Task: estimate the HSE06 hybrid DFT result for CdSb2SnSr (space group Cmc21).
Answer: electronic DOS in a window of about ±0.4 eV centered on the Fermi energy 0.094 states/eV per atom

Task: estimate the HSE06 hybrid DFT result for the (110) surface plane of In2SSe (space group Pmn21) (7.6 Å thick film).
Answer: E_vac − E_CBM 4.57 eV

Q: What does HSE06 hybrid DFT give for AlC2SbZr4 (space group P-6m2)?
A: The electronic DOS in a window of about ±0.2 eV centered on the Fermi energy is 0.310 states/eV per atom.

Task: estimate the DFT (PBEsol) result for Cs3FH2 (space group Immm).
Answer: arithmetic mean of the Voigt and Reuss shear moduli 8.57 GPa, Hill Young's modulus E_H 21.32 GPa, Voigt-Reuss-Hill Poisson ratio ν_VRH 0.243, polycrystalline longitudinal sound velocity 2.505 km/s, transverse acoustic velocity v_T in polycrystalline form 1.459 km/s and θ_D from elastic constants 157.1 K

Task: estimate the DFT-LDA result for iron replacing manganese (Fe(Mn)) in Mn4MoV (space group F-43m) (1 out of 16).
Answer: electronic DOS in a window of about ±0.4 eV centered on the Fermi energy 1.431 states/eV per atom

Task: estimate the r2SCAN meta-GGA result for the (11-20) surface plane of C2SiW (space group R3m) (7.7 Å thick film).
Answer: average distance from each atom to its closest neighbor 1.888 Å, vertical distance between the film's topmost and bottommost nuclei 6.514 Å and shortest interatomic distance d_min 1.796 Å

Q: What does MACE-MPA-0 (machine-learned potential) give for a neutral arsenic self-interstitial (As(i)) in As2CaLaPd5 (space group P4/mmm) (36-atom cell, μ_i = μ_i(pure element))?
A: The ΔE_f is 1.58 eV.

Task: estimate the SevenNet-l3i5 (machine-learned potential) result for X1-lanthanum oxyorthosilicate.
Answer: ΔE_f -3.35 eV atom⁻¹

Q: What does r2SCAN+SOC give for the (001) surface plane of HgPd (space group P213) (13.0 Å thick film)?
A: The electronic DOS in a window of about ±0.2 eV centered on the Fermi energy is 0.288 states/eV per atom.

Q: What does PET-OMAD-S (machine-learned potential) give for CdRb2SnTe4 (space group I-42m)?
A: The ΔE_f is -0.62 eV atom⁻¹.

Task: estimate the HSE06 hybrid DFT result for a neutral tellurium vacancy (V(Te)) (site 7 of 10) in Nb3Te5 (space group P1) (periodic cell with 32 atoms).
Answer: calculated E_LUMO − E_HOMO 0.000 eV

Task: estimate the DFT (PBEsol) result for the (001) surface plane of γ-manganese dioxide (space group C2/m) (10.5 Å thick film) (remark: not the ground state).
Answer: surface energy σ 0.79 J/m²

Q: What does r2SCAN meta-GGA give for Al3IrMo3Pt (space group R3)?
A: The electronic DOS in a window of about ±0.4 eV centered on the Fermi energy is 0.770 states/eV per atom.

Task: estimate the HSE03 result for the (110) surface plane of GeIr (space group Pnma) (6.0 Å thick film).
Answer: E_vac − E_F 4.72 eV

Q: What does HSEsol give for the (110) surface plane of Al5CoCu3Ni (space group P4mm) (8.2 Å thick film) (remark: doubtful: it includes the strain energy of another functional's geometry)?
A: The surface energy σ is 1.57 J/m².

Task: estimate the DFT (PBEsol) result for Fe substituting for V in TiV2Si6 (space group C222) (1 in 8).
Answer: substitution energy 1.00 eV